## (2×1) phase of H-capped Si(001), reaction SnCl2(g) + H* → SnHCl2* (insertion in a surface bond) at a surface Si atom, A_cell = 2.36 nm²
r2SCAN+rVV10 results
zero-point energy correction to the activation barrier from the adsorbed state: -0.05 eV
zero-point energy correction to the transition-state energy relative to the separated reactants: -0.05 eV
ΔZPE_ads (pre-reaction state): 0.00 eV
zero-point correction to the reaction energy (from the separated reactants to the product): 0.01 eV

## α-cristobalite SiO2(101) with 4.9 × 10¹⁴ F atoms per cm², ligand transfer F* + AlCl3 → Cl* + AlFCl2, which hands Cl to a top Si atom (originally bonded to 3 O and 1 F), 1.63 nm² slab cell
r2SCAN+rVV10 results
zero-point correction to the activation barrier from the adsorbed state: -0.01 eV
zero-point energy correction to the transition-state energy, relative to the separated reactants: 0.01 eV
change in zero-point energy on adsorption, before reaction: 0.02 eV
difference in zero-point vibrational energy between the separated products and the separated reactants: -0.01 eV